At the WC level, orthorhombic ordered Hf0.5Ti0.5O2 (Cmmm) shows a V/N of 11 Å³ per atom.